First-principles data

Within a mean-field microkinetic model on rev-vdW-DF2 (worse than guessing on published processes), thermal ALD of Al3Sc on Al/Sc-terminated Al3Sc(111) from ScBr3, then AlI3, then H2 (doses: 10 Pa for 2 s then 100 Pa for 10 s then 100 Pa for 10 s, with 5 s purges) (remark: this model missed its lab check; etching; that may be false, as this functional puts deposition too far uphill; the outcome rests on a by-product's vapour pressure, which is very unsure; growth may be false, as a reactant would probably just condense) is found to have a net Al growth per cycle (300 °C) of -3.7 atoms/nm² and a net Sc growth per cycle (300 °C) of -1.2 atoms/nm².
the RuAl film grown by thermal ALD from sequential RuCl4 and Al(C2H5)3 exposures, in that order, on Al-terminated RuAl(100) (doses: 10 Pa for 2 s then 100 Pa for 10 s, with 5 s purges) was studied in a mean-field microkinetic model on RPBE//rev-vdW-DF2 (worse than guessing on published processes) (remark: this model missed its lab check; growth from the precursor alone may be false; self-limited growth, off the film's composition), where its net Al growth per cycle (200 °C) equals 0.00 atoms/nm², its net Ru growth per cycle (200 °C) equals 1.8 atoms/nm², its net Al growth per cycle (300 °C) equals 0.00 atoms/nm², its net Ru growth per cycle (300 °C) equals 1.2 atoms/nm², its net Al growth per cycle (400 °C) equals 0.00 atoms/nm² and its net Ru growth per cycle (400 °C) equals 1.3 atoms/nm².
Within a mean-field microkinetic model on RPBE//rev-vdW-DF2 (worse than guessing on published processes), thermal ALD of Al3Ti on Al-terminated Al3Ti(110) from Ti(N(CH3)2)2Cl2, then Al(CH3)3, then H2 (doses: 10 Pa for 2 s then 100 Pa for 10 s then 100 Pa for 10 s, with 5 s purges) (remark: this model missed its lab check; growth from the precursor alone may be false; the model has no sink for the precursor's carbon, so any that stays limits growth; saturation is unsure, as dense layers rebuild the surface; no growth of Al3Ti, with solid TiC favoured; that may be false, as this functional puts deposition too far uphill; not yet steady) is found to have a net Al growth per cycle (200 °C) of -0.094 atoms/nm² and a net Ti growth per cycle (200 °C) of 0.00 atoms/nm².
Within a mean-field microkinetic model on r²SCAN+rVV10//rev-vdW-DF2 (worse than guessing on published processes), the CoCp(CO)2/Al(CH$_3$)$_3$/H$_2$ thermal ALD process for CoAl on Al/Co-terminated CoAl(110) (doses: 10 Pa for 2 s then 100 Pa for 10 s then 100 Pa for 10 s, with 5 s purges) (remark: this model missed its lab check; the model has no sink for the precursor's carbon, so any that stays limits growth; the slab's lower magnetic state isn't used; self-limited growth, with solid C favoured) is found to have a net Al growth per cycle (400 °C) of 5.2 atoms/nm² and a net Co growth per cycle (400 °C) of 3.6 atoms/nm².
thermal ALD of Al$_3$Ta on Al-terminated Al$_3$Ta(110) using TaCl$_5$ and then Al(C$_2$H$_5$)$_3$ (doses: 10 Pa for 2 s then 100 Pa for 10 s, with 5 s purges) was studied in a mean-field microkinetic model on rev-vdW-DF2 (worse than guessing on published processes) (remark: this model missed its lab check; saturation is unsure, as dense layers rebuild the surface; no growth of Al3Ta; that may be false, as this functional puts deposition too far uphill), where its net Al growth per cycle (100 °C) equals 0.00 atoms/nm² and its net Ta growth per cycle (100 °C) equals 0.060 atoms/nm².
Within a mean-field microkinetic model on optB88-vdW//rev-vdW-DF2 (worse than guessing on published processes), thermal atomic layer deposition of IrAl from Ir(CH$_2$CHCH$_2$)(CO)$_3$ followed by AlH(CH$_3$)$_2$ on the mixed Al/Ir-terminated IrAl(110) surface (doses: 10 Pa for 2 s then 100 Pa for 10 s, with 5 s purges) (remark: this model missed its lab check; growth from the precursor alone may be false; the model has no sink for the precursor's carbon, so any that stays limits growth; the cycles deposit an excess of the co-reactant's metal, with solid C favoured; the co-reactant alone keeps depositing its own metal) is found to have a net Al growth per cycle (400 °C) of 90 atoms/nm² and a net Ir growth per cycle (400 °C) of 0.00 atoms/nm².
thermal ALD of RhAl on Al/Rh-terminated RhAl(110) from Rh(acac)3, then Al(CH3)2Cl, then H2 (doses: 10 Pa for 2 s then 100 Pa for 10 s then 100 Pa for 10 s, with 5 s purges, acac: acetylacetonate) was studied in a mean-field microkinetic model on rev-vdW-DF2 (worse than guessing on published processes) (remark: this model missed its lab check; the model has no sink for the precursor's carbon, so any that stays limits growth; self-limited growth, off the film's composition), where its net Al growth per cycle (400 °C) equals 0.68 atoms/nm² and its net Rh growth per cycle (400 °C) equals 0.26 atoms/nm².
NiAl on Al/Ni-terminated NiAl(110) (thermal ALD, dosing order: Ni(Me-amd)2, AlI$_3$, H$_2$) (doses: 10 Pa for 2 s then 100 Pa for 10 s then 100 Pa for 10 s, with 5 s purges, Me-amd: N,N'-dimethylacetamidinate) was studied in a mean-field microkinetic model on RPBE//rev-vdW-DF2 (worse than guessing on published processes) (remark: this model missed its lab check; growth from the precursor alone may be false; the precursor already loosens a ligand as it lands; the model has no sink for the precursor's carbon, so any that stays limits growth; unlimited, CVD-like growth from an endless supply of gas), where its net Al growth per cycle (400 °C) equals 1.6 atoms/nm² and its net Ni growth per cycle (400 °C) equals 2.0 atoms/nm².